Simulation summary

RPBE at r2SCAN's lattice gives the H-O pair (H_i–O_F) in CaF2 (No. 225) (charge 0, C3v symmetry, local vibrational mode: the highest of 2, mainly a stretch of O-H) an ω_harm of 3684 cm⁻¹. PBEsol gives Ni_3 cluster on the clean m-HfO2(-111) surface (most stable cluster geometry obtained, surface reaction not included) (remark: the same calculation in r2SCAN+rVV10 missed its lab check; a cluster changed between flat and heaped in this method; the heaped form may be barely stable, or a saddle) an E_form per atom (vs. bulk metal) of 1.94 eV and an Eb/n relative to isolated gas-phase atoms (positive = bound) of 3.52 eV. r2SCAN predicts that Ta on the Si site (Ta_Si) in 4H-SiC (4H polytype, charge +1, on the Si site with 4 C at 1.88 to 1.89 Å, atom: Si with 4 C at 1.88 to 1.90 Å, 3.2 Å from the defect) has a ground-state q_Bader(Si) of 2.73 e and a Δq_Bader(Si) relative to the pristine bulk of 0.00 e. HSE06 gives an O vacancy near the interface of monoclinic HfO2(001) on amorphous SiO2 (0.5 Å into the monoclinic HfO2 from interface 2, at a site bonded to 2 Hf + 1 Si) (remark: one site in one model; includes a wider rearrangement of the stack; this method missed its lab check; includes rebonding) an optical level for charge +2 to +1, above the valence-band maximum of monoclinic HfO2 of 5.31 eV, a lattice relaxation energy following the vertical +2 → +1 transition of 2.12 eV, an optical level for charge +1 to +2, above the valence-band maximum of monoclinic HfO2 of 0.45 eV, a lattice relaxation energy following the vertical +1 → +2 transition of 2.75 eV and a ΔQ (+2/+1) of 17.8 amu^½ Å. DD-RSH-CAM predicts that Ru on La's site in hexagonal La2O3 (P-3m1) has a distance between Ru and its nearest neighbor O in the -1 charge state of 1.95 Å, a Ru off-site displacement, q = -1 of 1.08 Å, a distance between Ru and its nearest neighbor O in the -2 charge state of 2.04 Å, a Ru off-site displacement, q = -2 of 1.19 Å, a distance between Ru and its nearest neighbor O in the -3 charge state of 2.11 Å and a Ru off-site displacement, q = -3 of 1.29 Å. scalar-relativistic ωB97M-V gives an isolated pair of neutral Rh and Lu atoms (lowest electronic state found, spin-unrestricted) (remark: unlike r2SCAN's) a N↑ − N↓ at 0.8 Å separation of 0.00. r2SCAN-D4//ωB97X-D3(BJ) predicts that dissociative ionization of gas-phase SeCl2 by electron impact to give SeCl⁺ + Cl + 2e⁻ (remark: not checked against measurements) has a thermodynamic energy threshold E_thr at 0 K of 11.75 eV. r2SCAN predicts that an extra Mo atom in borosilicate glass with four B to 15 Si (charge +1, mean over cells) (remark: the glass is a bond-switching model) has a QTAIM charge of Mo at the transition state of migration of 0.92 e, a total magnetization at the diffusion saddle point of 5 Bohr magnetons, a closest-atom distance from Mo in the transition-state configuration for migration of 2.33 Å and an elastic strain energy of the glass network at the migration transition state of 0.40 eV. LAK ΔSCF on r2SCAN geometries gives a Ga atom (neighbours O at 1.82, 1.84 and 1.96 Å; H at 1.72 and 1.76 Å; nearest metal Zn at 2.89 Å; 1.66 Å from the defect) at an O vacancy holding two H (charge 0; as two H on metals; the missing O was bonded to 2 In, 1 Ga and 1 Zn; nearest metals Ga at 1.7 Å, Zn at 2.0 Å, In at 2.2 Å, In at 2.6 Å and Zn at 3.3 Å) in a-InGaZnO4 model prepared by cooling at 3 K/ps (remark: not checked against measurements; a learned potential made the glass) a ΔBE(Ga 2p) relative to the Ga mean in the defect-free film of -0.25 eV. transition-state theory on ωB97M-V//r2SCAN+rVV10 predicts that the reaction Al(CH3)3(g) + H* → Al(CH3)2* + CH4(g) (exchange with a surface group; the molecule's C atom bonds to the surface group's H atom, and the rest of the molecule stays on the surface) at a surface Ga atom on H-terminated GaN(0001) (75% H coverage of the top-layer atoms, lateral cell area 1.05 nm²) (remark: not checked against measurements; other bonds change too) has a log rate (base 10, s⁻¹ per free site) with the gas at 1 Torr as the initial state, at 700 °C of -4.2, a log rate (base 10, s⁻¹ per free site) with the gas at 1 Torr as the initial state, at 900 °C of -3.5 and a log rate (base 10, s⁻¹ per free site) with the gas at 1 Torr as the initial state, at 1100 °C of -3.0. HSE06//r2SCAN+rVV10 predicts that Si(100)-(2×1), with one OH and one H on each dimer, and every OH on the same side of the row, after replacing 3.4 OH per nm² by F (1.18 nm² cell) (remark: r2SCAN+rVV10 missed its lab check on level shifts) has a vacuum-level shift ΔE_vac from the unmodified surface, with the slab-interior potential as reference of 1.06 eV. r2SCAN+rVV10 gives Al(100) slab, initially bare, with Cl surface coverage of 6.3 atoms per square nanometre (surface area of 1.27 nm² per cell) (remark: a rebuilt layer, which a real surface needn't reach) an average Cl–Al distance for added Cl with 1 bonded Al neighbours of 2.092 Å. HSE06 on r2SCAN geometries gives an In atom (bonded to 5 O; 3.94 Å from the defect) at an O vacancy (charge +2; the missing O was bonded to 1 In, 1 Ga and 2 Zn; nearest metals Zn at 1.9 Å, In at 2.4 Å, Zn at 2.8 Å, Ga at 2.8 Å and Ga at 3.6 Å) in amorphous mixed oxide of indium, gallium and zinc in the atomic proportions 2:1:1 (remark: such values missed their lab check, which had only other elements; a learned potential made the glass; includes a lasting rearrangement of the glass) a ¹¹⁵In quadrupolar coupling constant C_Q of 260 MHz. HSE06 on r2SCAN geometries gives an In atom (bonded to 6 O; 2.82 Å from the defect) at an O vacancy holding one H (charge -1; as H on metal; the missing O was bonded to 4 In; nearest metals Ga at 1.6 Å, In at 2.2 Å, In at 2.3 Å, In at 2.6 Å and In at 3.7 Å) in amorphous In-Ga-O with In:Ga = 3:1 (remark: such values missed their lab check, which had only other elements; a learned potential made the glass; it may ionize in a larger cell; metals trap two of the electrons, and in HSE06 such forms are almost never as stable as charge +1) a ¹¹⁵In quadrupolar coupling constant C_Q of 138 MHz. r2SCAN gives an O atom (bonded to 1 In and 2 Zn; 3.36 Å from the defect) at an O vacancy holding one H (charge +1; as H on metal; the missing O was bonded to 3 In; nearest metals In at 2.1 Å, In at 2.2 Å, In at 2.9 Å, In at 3.5 Å and Zn at 3.6 Å) in amorphous In-Zn oxide (In:Zn = 1:5) (remark: not checked against measurements; a learned potential made the glass; without the cell's charged background, about 0.2 eV higher per unit of positive charge; with the core hole its sign may differ) an O 1s binding energy shift in the initial-state approximation, relative to the O mean in the pristine film of -0.52 eV and an initial-state O 1s core-level shift (CLS) from the same atom's binding energy in the pristine structure of -0.02 eV. r2SCAN+rVV10 predicts that Ru_2 on clean α-MoO3(010) (most stable isomer not lying flat on the surface) (remark: may include a change of the surface itself; an atom lies within the surface) has a shortest Ru-Ru distance in the cluster of 2.59 Å, a d_min(O_surf) of 1.95 Å, a net atomic charge summed over the cluster, Bader method of 1.91 e, a Σm_Hirshfeld over the cluster atoms (spin only) of 0.0 Bohr magnetons and a cluster adhesion energy referenced to the unrelaxed gas-phase cluster in its supported shape (positive means bound) of 6.31 eV.